Calculated properties

TiNbGeC (space group P63mc) by DFT (LDA) → D(E) averaged from about 0.2 eV below to about 0.2 eV above EF 0.497 states/eV per atom